- gaseous CrOCl⁻, quintet, anion of: chlorooxochromium: ωB97X-D3(BJ) Cr–O interatomic distance 1.653 Å, Cr–Cl interatomic distance 2.313 Å, angle Cl-Cr-O 141 degrees
- natively oxidised tungsten (modelled by amorphous WO3 with 4.1 OH per square nanometre) against amorphous SiO2 with 4.1 OH per square nanometre, initial uptake of tricarbonyl(trimethylenemethane)ruthenium with no inhibitor, partial pressure of the precursor: 10 Pa: transition-state theory on HSE06-D3(BJ)//r2SCAN+rVV10 (no better than guessing on published processes) (remark: r2SCAN+rVV10 missed its lab check on sticking probabilities; first steps on ideal surfaces, not a film's selectivity; one patch of a glass that a learned potential made; the limits are for a further step that takes 1 s or no time; the reference surface relaxed to a lower form; the slab has a lower form; this approach missed its lab check on selectivity) lower end of the estimated range of log10 of the oxidised W versus SiO2 uptake-rate ratio at 250 °C -2.2, lower end of the estimated range of log10 of the oxidised W versus SiO2 uptake-rate ratio at 350 °C -3.8, upper bound of the log10 uptake-rate ratio of oxidised W to SiO2 at 250 °C 2.7, upper bound of the log10 uptake-rate ratio of oxidised W to SiO2 at 350 °C 4.5
- gas-phase ion-pair formation e⁻ + AlMe3(CO) → AlMe3⁻ + CO⁺ + e⁻: PBE0-D3(BJ)//ωB97X-D3(BJ) (remark: not checked against measurements) thermodynamic threshold energy at 0 K 14.32 eV
- amorphous Al2O3 with 7.2 OH/nm², reaction O-H* + MoO2Cl2 → O-MoO2Cl* + HCl at a full inhibitor layer of benzotriazole (bound by benzotriazole + OH* → C6H4N3* + H2O; 3.6 per nm²), less one molecule per cell,, at a gas pressure of 10 Pa, in a 1.11 nm² simulation cell: transition-state theory on optB88-vdW//r2SCAN+rVV10 (remark: not checked against measurements; one patch of a glass that a learned potential made; the slab has a lower form; with estimated vibrations) Arrhenius activation energy at 400 °C, relative to the adsorbed state 0.97 eV, log10 of the rate constant from the adsorbed state in s⁻¹ at 400 °C 6.0, log10 of the backward rate constant (s⁻¹) at 400 °C 11.2, log10 of the fraction of impinging molecules that react at 400 °C -2.5
- the reaction AlH(dmap)* → AlH* + dmap* on Cu(111), dmap: 1-dimethylamino-2-propoxide: harmonic transition-state theory on RPBE//rev-vdW-DF2 (remark: the saddle has no imaginary mode on a rigid slab; DFT didn't follow the whole path) log10(k_f/s⁻¹) at 200 °C -11.7, log10(k_f/s⁻¹) at 300 °C -7.4, log10(k_f/s⁻¹) at 400 °C -4.4, base-10 logarithm of the per-site reverse rate constant in s⁻¹ at 300 °C and unit coverages 10.3
- InP, Sb substitutional on P, uncharged defects, concentration 1×10^20 cm^-3: HSE06 (partly with r2SCAN force constants) + T-matrix and Boltzmann transport (remark: the same calculation in r2SCAN missed its lab check) lattice thermal conductivity at room temperature with defect scattering from the mass difference only 37.0 W m-1 K-1, lattice thermal conductivity at room temperature with defect scattering from force-constant changes only 52.2 W m-1 K-1
- C (space group Fd-3m, no. 227), 90-degree Shockley partial, Burgers vector 1/6⟨112⟩, line along ⟨110⟩, glide plane (111), core structure: glide set, with the single-period reconstruction, dipole array with cores 12 Å apart: dielectric-dependent r2SCAN hybrid on r2SCAN geometries (remark: the same calculation in r2SCAN missed its lab check) relative core energy ΔE_core (vs the r2SCAN ground-state core) 0.230 eV/Å
- rhombohedral perovskite LaAlO3, Pt at an interstitial site, chemical potentials referenced to the elemental phases: rev-vdW-DF2 with HSE06 band edges (remark: a lower state may be missing; not checked against measurements) energy of defect formation with the Fermi level at the gap centre 7.51 eV, thermodynamically stable charge state at E_F = E_VBM + E_g/2 2 e
- [Cr(NH3)3(OH)(H2O)2]²⁺(aq), octahedrally coordinated, quartet spin state: B3LYP-D4/C-PCM with 12 explicit outer waters mean chromium–ammonia bond length 2.081 Å, average Cr–OH bond length 1.922 Å, Cr–water bond distance (avg.) 2.054 Å, number of H-bonds donated to outer-shell waters 8, number of H-bonds accepted from outer-shell waters 3
- reactant complex of the gas-phase oxidative addition Rh(acac) + H2O → RhH(acac)(OH), triplet; acac: acetylacetonate: PBE0-D3(BJ)//ωB97X-D3(BJ) (remark: not checked against measurements; a ground state's spin is unsure) H(298 K) − ΣH(free reactants, 298 K) -59.6 kJ/mol
- Nb at the Mo(110)/TaN(0001) coincidence interface with Ta-terminated WC-type TaN, area per solute 1.05 nm², supercell with 15:14 surface cells, rotation angle 0.4°, in-plane strains in TaN of 1.4% and -0.7%: RPBE (remark: the same calculation in r2SCAN missed its lab check; an idealized interface, with no sites tried inside the TaN) Rice-Wang ΔW_sep per solute, solute retained on the cleaved TaN surface (< 0 embrittling) 1.05 eV
- reaction Ti(CH3)2Cp2* + H* → Ti(CH3)Cp2* + CH4* on Si-terminated C54-TiSi2(111): harmonic transition-state theory on rev-vdW-DF2 (remark: this method missed its lab check on barriers) log10(k_f/s⁻¹) at 200 °C, per site at unit coverages 2.5, log10(k_f/s⁻¹) at 300 °C, per site at unit coverages 4.3, log10(k_f/s⁻¹) at 400 °C, per site at unit coverages 5.6, base-10 logarithm of the per-site reverse rate constant in s⁻¹ at 300 °C and unit coverages -6.1
- the aqueous cleavage of the Si-Si bond of SiH2(OH)-Si(SiH3)(GeH3)2 (a cluster model of SiGe) by OH⁻, 3 further explicit waters, etchant at 1 mol/L, direct path with no adduct: r2SCAN-D4/SMD//B3LYP-D4 (remark: this method missed its lab check; the change with temperature is unreliable) common logarithm of the transition-state theory (TST) rate per bond per second in 1 molar etchant at 80 °C 2.7
- the gas-phase protolysis IrF6 + HI → IrF5I + HF: ωB97X-D3(BJ) ΔS_r(T = 298 K, P = 1 bar) 26.7 J/(mol K), zero-point vibrational energy contribution to the heat of reaction 2.9 kJ/mol
- asymmetric 61.9° grain boundary (1 -5 5)/(-7 -1 1) (Σ17) in fcc Ag: r2SCAN + Landauer transport (remark: this method missed its lab check) ASR (area-specific resistance) 0.152 fΩ m², average electron reflection coefficient, incident from the (1 -5 5) grain 13.5 %, average electron reflection coefficient, incident from the (-7 -1 1) grain 10.3 %, G/A (Landauer) 0.7814 ×10¹⁵ S/m²
- a-In–Ga–Zn–O with cation ratio In:Ga:Zn = 1:2:1, O atom (bonded to 1 In, 2 Ga and 1 Zn at 1.84 to 2.30 Å), defect-free, melt-quenched sample 1: r²SCAN (remark: such values missed their lab check; a learned potential made the glass; the sign means little, as η is near 1) ¹⁷O C_Q 3.70 MHz, electric field gradient asymmetry parameter 0.93
- the Ni vacancy on Ni/Si-terminated fluorite NiSi2(110), ideal cut: GGA-PBEsol (remark: the same calculation in r2SCAN missed its lab check on pure metals' adatoms; its lowest form is Si vacancy plus Si on Ni's site; which defect holds an off-stoichiometry is unsure; a lower path may exist; this ideal face wouldn't be stable in equilibrium) activation energy for diffusion along [-110] (formation + migration), stoichiometric crystal at 300 °C 1.50 eV
- the gas-phase dissociative ionization e⁻ + Mo(NH2)3 → Mo(NH2)2 + NH2⁺ + 2 e⁻: PBE0-D3(BJ)//ωB97X-D3(BJ) (remark: not checked against measurements) thermodynamic threshold energy at 0 K 14.62 eV
- dissociation of adsorbed CH3CH2CH2CH3 into adsorbed CH3CH2CH2CH2 and H on the Ni/Si-terminated NiSi(111) surface: rev-vdW-DF2 (remark: this method missed its lab check) activation barrier relative to the adsorbed reactant 1.25 eV, apparent activation energy relative to the gas-phase reactant 0.82 eV
- gaseous SiH2(PMe3), name: dihydrido(trimethylphosphine)silicon: binary-encounter-Bethe (BEB) theory on Hartree-Fock orbitals with an ωB97M-V threshold (remark: not checked against measurements) total electron impact ionisation cross-section at 8 eV 0.302 Å², total electron impact ionisation cross-section at 10 eV 1.25 Å², total electron impact ionisation cross-section at 12 eV 2.29 Å², total electron impact ionisation cross-section at 15 eV 4.15 Å², total electron impact ionisation cross-section at 20 eV 7.78 Å², total electron impact ionisation cross-section at 30 eV 12.9 Å²
- In2O3 with an amorphous structure, In atom (neighbours O at 2.05, 2.15, 2.15, 2.16 and 2.33 Å; nearest metal In at 3.16 Å; 2.83 Å from the defect) at an O vacancy (charge +2; the missing O was bonded to 3 In; nearest metals In at 2.5 Å, In at 2.7 Å, In at 2.8 Å, In at 2.9 Å and In at 3.6 Å): LAK on r2SCAN geometries (remark: such values missed their lab check, which had only other elements; a learned potential made the glass) quadrupole coupling constant C_Q of ¹¹⁵In 376 MHz, electric field gradient asymmetry parameter 0.50
- unpassivated, adsorbate-free p(2x2) Ge(100) with asymmetric surface dimers, reaction AsH3 → AsH2* + H*, 1.28 nm² supercell: r2SCAN+rVV10 (remark: not checked against measurements) ΔE_rxn (separated reactants → adsorbed products) -1.56 eV
- the gas-phase dissociative ionization e⁻ + WSCl3 → WSCl2⁺ + Cl + 2 e⁻: PBE0-D3(BJ)//ωB97X-D3(BJ) (remark: not checked against measurements) thermodynamic threshold energy at 0 K 12.12 eV
- the reaction CHCHCHCCHCHO* → CHCHCHCCHCO* + H* on Ir(111): harmonic transition-state theory on optB88-vdW//rev-vdW-DF2 (remark: the same calculation in rev-vdW-DF2 missed its lab check on barriers) log10(k_f/s⁻¹) at 200 °C 10.9, log10(k_f/s⁻¹) at 300 °C 11.2, log10(k_f/s⁻¹) at 400 °C 11.5, base-10 logarithm of the per-site reverse rate constant in s⁻¹ at 300 °C and unit coverages 6.9